r2SCAN+rVV10 gives orthorhombic Ca3PSb [Pnma] a mean Bader basin volume (Ca) of 16.1 Å³, a mean Bader basin volume (Sb) of 61.8 Å³ and a mean Bader basin volume (P) of 41.8 Å³.